Simulation summary

| formula | space group | case | theory | remark | result |
|---|---|---|---|---|---|
| LaAg2Cd8Tl | R-3m | (0001) surface | RPBE | relaxed again to a volume 10% larger than its try's | hydrogen adsorption energy calculated with the RPBE functional 0.03 eV; RPBE adsorption energy of CO -0.61 eV; ΔE(*H) − ΔE(*CO) (GGA-RPBE) 0.64 eV |
| (0001) trigonal Pd₂Pt₄Te₁₁ surface | P3̄m1, No. 164 | slab: large | RPBE | - | hydrogen adsorption energy calculated with the RPBE functional 0.01 eV; RPBE adsorption energy of OOH 4.22 eV; ΔE(*H) − ΔE(*OOH) (GGA-RPBE) -4.21 eV |